Simulation summary

Task: estimate the r2SCAN result for trigonal SrZrTeO6 in P-31c.
Answer: electron density of states mass 0.99 m_e, effective density of conduction states at 300 K 2.5e+19 per cm³, distance to the next conduction band 0.00 eV, hole mass 4.6 m_e, hole density of states mass 7.3 m_e and effective density of valence states at 300 K 4.9e+20 per cm³